Simulation summary

InZnSr in No. 187 was studied in r2SCAN meta-GGA, where its E_form equals -0.4 eV atom⁻¹.

ordered Ta1.5Nb0.5Co in No. 42 was studied in r2SCAN meta-GGA, where its E_form equals -0.2 eV atom⁻¹.

Within r2SCAN meta-GGA, TiFeKS3 in No. 63 is found to have an E_form of -1.3 eV atom⁻¹.

Within r2SCAN meta-GGA, AlV2Sb3 in No. 115 is found to have an E_form of -0.1 eV atom⁻¹.

Within r2SCAN meta-GGA, AlZnTa4C2 in No. 187 is found to have an E_form of -0.5 eV atom⁻¹.

Within r2SCAN meta-GGA, Rh2Pt6Cu in C2/m is found to have an E_form of 0.0 eV atom⁻¹.

Within r2SCAN meta-GGA, CrW4Ta in No. 123 is found to have an E_form of 0.0 eV atom⁻¹.

CaFe4Sb12 in Im-3 was studied in r2SCAN meta-GGA, where its E_form equals -0.1 eV atom⁻¹.

Sn2Zn in No. 225 was studied in r2SCAN meta-GGA, where its E_form equals 0.2 eV atom⁻¹.

Within r2SCAN meta-GGA, Al3Pd2Yb in No. 191 is found to have an E_form of -0.8 eV atom⁻¹.

Ag2Br3Cl in Pm was studied in r²SCAN+rVV10, where its E_form equals -0.4 eV atom⁻¹.

AuAgRb2Br6 in No. 139 was studied in r²SCAN+rVV10, where its E_form equals -1.0 eV atom⁻¹.

Mg5CuCl12 in No. 12 was studied in r²SCAN+rVV10, where its E_form equals -2.0 eV atom⁻¹.

NpCaF6 in No. 225 was studied in r²SCAN+U, where its E_form equals -4.0 eV atom⁻¹.

inverse perovskite strontium lithium hydride in No. 221 was studied in r2SCAN meta-GGA, where its E_form equals -0.6 eV atom⁻¹.

Ti2Li3NaO6 in No. 12 was studied in r2SCAN meta-GGA, where its E_form equals -2.8 eV atom⁻¹.

InCuCoZr in No. 216 was studied in r2SCAN meta-GGA, where its E_form equals -0.3 eV atom⁻¹.

InPt2Mg2Sc5 in No. 127 was studied in r2SCAN meta-GGA, where its E_form equals -0.7 eV atom⁻¹.

PaTa3O10 in Fddd was studied in r2SCAN meta-GGA, where its E_form equals -3.3 eV atom⁻¹.

Within r2SCAN meta-GGA, Ga2MgCa in No. 225 is found to have an E_form of -0.3 eV atom⁻¹.

Within r2SCAN meta-GGA, AlPt5Ti in No. 123 is found to have an E_form of -0.9 eV atom⁻¹.

Within r2SCAN meta-GGA, BeNa2GeAs2 in No. 156 is found to have an E_form of -0.4 eV atom⁻¹.

C4H14Cl2N2O6Zn in No. 15 was studied in r²SCAN+rVV10, where its E_form equals -0.8 eV atom⁻¹.

Within r2SCAN meta-GGA, SnRu4Nb3 in No. 51 is found to have an E_form of -0.3 eV atom⁻¹.